transition-state theory on optB88-vdW//r2SCAN+rVV10 run on methylated amorphous SiO2 with 2.8 × 10¹⁴ Si-CH3/cm² and 1.4 × 10¹⁴ OH/cm² (SiOCH model), reaction O-H* + HfCl4 → O-HfCl3* + HCl, 1.45 nm² supercell, gas pressure 10 Pa (remark: not checked against measurements; one patch of a glass that a learned potential made; the slab may have a lower form) finished: Arrhenius-form activation energy for release of the gaseous product from the surface at 250 °C = 0.28 eV, common logarithm of k_des in s⁻¹ for the volatile product at 250 °C = 11.3